Computed values

a fit to the RPA's screening (on r²SCAN's bands) gives Sr₃ZnNb₂O₉ (P-3m1) an inverse screening length of 1.42 Å⁻¹. a fit to the RPA's screening (on r²SCAN's bands) predicts that AgAlTe₂ (I-42d) has an inverse screening length of 1.16 Å⁻¹. a fit to the RPA's screening (on r²SCAN's bands) predicts that α-P₄S₄ has an inverse screening length of 1.25 Å⁻¹. a fit to the RPA's screening (on r²SCAN's bands) gives SiAs₄Se₈ (P-1) an inverse screening length of 1.17 Å⁻¹. a fit to the RPA's screening (on r²SCAN's bands) gives Sn6SiO8 (P63mc) an inverse screening length of 1.22 Å⁻¹. a fit to the RPA's screening (on r²SCAN's bands) predicts that B16PoSe15 (Cm) has an inverse screening length of 1.28 Å⁻¹. a fit to the RPA's screening (on r²SCAN's bands) gives Y₄BiIn₃(AsO₄)₈ (I-42m) an inverse screening length of 1.36 Å⁻¹. a fit to the RPA's screening (on r²SCAN's bands) predicts that SrAl₂S₄ (Fddd) has an inverse screening length of 1.23 Å⁻¹.